Simulation summary

* YSc3(BO3)4 (P-1): r2SCAN meta-GGA conduction-band density-of-states effective mass 1.9 mₑ, conduction-band effective DOS at 300 K 6.7e+19 cm⁻³, gap to the next-higher conduction band 0.08 eV, hole eff. mass 2.9 mₑ, effective hole mass for density of states calculations 4.0 mₑ, effective density of states in the valence band at 300 K 2e+20 cm⁻³
* Sr3CaRu2O9 (P2_1/c): r2SCAN meta-GGA conduction-band density-of-states effective mass 5.1 mₑ, conduction-band effective DOS at 300 K 2.9e+20 cm⁻³, spacing of the two lowest conduction bands in the spin channel of the CBM 0.00 eV, hole eff. mass 5.1 mₑ, effective hole mass for density of states calculations 7.2 mₑ, effective density of states in the valence band at 300 K 4.9e+20 cm⁻³
* RbSeO2F (P2_1/m): r2SCAN meta-GGA conduction-band density-of-states effective mass 4.1 mₑ, conduction-band effective DOS at 300 K 2.1e+20 cm⁻³, gap to the next-higher conduction band 0.04 eV, hole eff. mass 4.5 mₑ, effective hole mass for density of states calculations 6.4 mₑ, effective density of states in the valence band at 300 K 4.1e+20 cm⁻³
* C7H10S2 (Fdd2): r²SCAN+rVV10 conduction-band density-of-states effective mass 5.2 mₑ, conduction-band effective DOS at 300 K 3e+20 cm⁻³, gap to the next-higher conduction band 0.00 eV, hole eff. mass 5.0 mₑ, effective hole mass for density of states calculations 4.1 mₑ, effective density of states in the valence band at 300 K 2.1e+20 cm⁻³
* TaP2O7 (Pa-3): r2SCAN meta-GGA conduction-band density-of-states effective mass 2.3 mₑ, conduction-band effective DOS at 300 K 8.9e+19 cm⁻³, spacing of the two lowest conduction bands in the spin channel of the CBM 0.00 eV, separation between E_c↑ and E_c↓ 0.36 eV, hole eff. mass 6.5 mₑ, effective hole mass for density of states calculations 12 mₑ
* NaTl2InCl6 (P2_1/c): r²SCAN+rVV10 conduction-band density-of-states effective mass 0.91 mₑ, conduction-band effective DOS at 300 K 2.2e+19 cm⁻³, gap to the next-higher conduction band 0.50 eV, hole eff. mass 2.0 mₑ, effective hole mass for density of states calculations 3.7 mₑ, effective density of states in the valence band at 300 K 1.8e+20 cm⁻³
* C6H5BrN2O (P2_1/c): r²SCAN+rVV10 conduction-band density-of-states effective mass 5.7 mₑ, conduction-band effective DOS at 300 K 3.4e+20 cm⁻³, gap to the next-higher conduction band 0.00 eV, hole eff. mass 4.3 mₑ, effective hole mass for density of states calculations 4.3 mₑ, effective density of states in the valence band at 300 K 2.3e+20 cm⁻³
* Bi6ZnO4(AsO4)4 (P1): r2SCAN meta-GGA conduction-band density-of-states effective mass 2.4 mₑ, conduction-band effective DOS at 300 K 9.4e+19 cm⁻³, gap to the next-higher conduction band 0.07 eV, hole eff. mass 8.4 mₑ, effective hole mass for density of states calculations 7.4 mₑ, effective density of states in the valence band at 300 K 5.1e+20 cm⁻³